Calculated properties

When the reaction C4H4N* + H2 → pyrrole + H* at a full inhibitor layer of pyrrole (bound by pyrrole → C4H4N* + ½ H2; 4.6 per nm²) on bare Mo(110) (1.54 nm² cell) is calculated with optB88-vdW//r²SCAN+rVV10 (remark: r2SCAN+rVV10 missed its lab check on layers' densities and losses), the ΔE_rxn (separated reactants → adsorbed products) is -0.32 eV, the E(separated products) − E(separated reactants) is 0.37 eV and the ΔE_des (gaseous product) is 0.69 eV.

We ran rev-vdW-DF2 on conversion of the ring substituent CH(CH3)2 to C(CH3)2 in adsorbed cyclo[C(CH(CH3)2)CH(O)CHC(CH2)CHCH], with release of H* onto Ru(0001) (remark: not checked against measurements) and found that its ΔE_rxn (species adsorbed separately) is -0.04 eV.